Computed values

Within r2SCAN, LaTiIr2Ga [I-4m2] is found to have a bulk modulus of 143 GPa.
TmAl3C3 [P63/mmc] was studied in r2SCAN, where its bulk modulus equals 172 GPa.